{"compound": "Mo5Ag", "space_group": "C2/m, monoclinic", "system": "(110) surface, 7.7 Å thick film", "method": "BEEF-vdW", "remark": "doubtful: it includes the strain energy of another functional's geometry", "surface formation energy [J/m^2]": 2.56}
{"compound": "Ba2P", "space_group": "Fd-3m, cubic", "system": "(001) surface, 13.1 Å thick film", "method": "r²SCAN", "surface formation energy [J/m^2]": 0.33}
{"compound": "V5Ir", "space_group": "Cmmm, orthorhombic", "system": "(010) surface, 12.5 Å thick film", "method": "r²SCAN", "surface formation energy [J/m^2]": 3.29}
{"compound": "CaLaNi4Ge2", "space_group": "P-6m2, hexagonal", "system": "(11-20) surface, 10.2 Å thick film", "method": "r²SCAN+rVV10", "remark": "doubtful: it includes the strain energy of another functional's geometry", "surface formation energy [J/m^2]": 1.59}